Simulation summary

(312̄)-oriented Sc₂Re₂B₂C surface (C2/m) by r2SCAN => WF 4.16 eV
(101)-oriented Ti₂NbAl₅ surface (I4/mmm) by r2SCAN => WF 4.12 eV
Ta₂Si (ditantalum silicide) (I4/mcm), (310) facet by r2SCAN => WF 4.25 eV
(103)-oriented ReCoBe surface (Imma) by r2SCAN => WF 4.90 eV
(101)-oriented D011 nickel trialuminide surface, no spin by r2SCAN => WF 4.05 eV
(111)-oriented Au₂RhIn surface (P4/mmm) by r2SCAN => WF 4.79 eV
(001)-oriented ReNi surface (P4/mmm) by r2SCAN => WF 4.23 eV
(312̄)-oriented Sc₄TiN₅ surface (C2/m) by r2SCAN => WF 2.55 eV
Fe3Pd4Cu (P4/mmm), (111) surface by r2SCAN => WF 4.36 eV
(112)-oriented ZrTi₂Ni surface (Cmcm), no spin by r2SCAN => WF 3.96 eV
HfMnGe (Pnma), (013) surface by r2SCAN => WF 4.07 eV
Au7ZnAl2 (I4/mmm), (105) surface by r2SCAN => WF 4.65 eV